DFT results

- Ca4AuZn in P4/mmm: PET-OMat-S (machine-learned potential) formation enthalpy -0.4 eV atom⁻¹